Calculated properties

| crystal | symmetry | functional | remark | result |
|---|---|---|---|---|
| NiCo<sub>2</sub>Si<sub>6</sub> | I4/mmm, #139 | DFT (LDA) | - | density of states within about 0.2 eV of the Fermi level 0.258 states/eV per atom |
| AlPTe4 | I222 | SevenNet-0 (machine-learned potential) | doubtful: it includes the strain energy of another functional's geometry | energy of formation -0.13 eV per atom |